DFT results

With DFT (r2SCAN), we obtain for AlSnCu (Ima2, orthorhombic) a Sn–neighbour distance averaged over the 15 closest atoms of 3.099 Å.